First-principles data

Q: What does r2SCAN give for H_i in a-In-Hf-Zn-O (In:Hf:Zn = 3:1:2) (defect charge state -1, H forming bonds of 1.77 Å with Zn and of 1.99 and 2.10 Å with In, minimum H–O separation 2.50 Å) (remark: a learned potential made the glass; this method's wavenumbers just missed their lab check)?
A: The highest harmonic wavenumber of H is 1346 cm-1 and the Bader charge of H is -0.50 e.